Simulation summary

According to r²SCAN, the trigonal YOF(0001) surface (F termination above Y) has an outer atoms move out from slab middle (F) of -0.01 Å.

According to r²SCAN, the (10-12) surface of BaPt2O6 [P-31m] (ending in half a plane of BaO2 over O) has a surface energy of 0.94 J/m2.